DFT results

Cu (space group Fm-3m), Ti_Cu–P_Cu defect pair, 108-site supercell, pair separation 3.57 Å, lattice-site separation 3.57 Å, 4 common host neighbors; DFT (r2SCAN) (remark: this method missed its lab check on indium's pairs in Cu and Ag); binding energy (positive for attraction): -0.096 eV